Computed values

Task: estimate the r²SCAN+SOC result for a neutral Pt_{Zn} center in monoclinic Sr₃Pt₇Zn₂ (C2/m, #12) (48-atom simulation cell, with respect to the elemental phases) (remark: doubtful: it includes the strain energy of another functional's geometry).
Answer: formation energy 0.7 eV